First-principles data

Crystal, Space group, Theory, Remark, ΔH_mix from the Im-3m end members Ta and In [meV atom⁻¹]
Ta3In5, #229, PBE, doubtful: it includes the strain energy of another functional's geometry, 508.3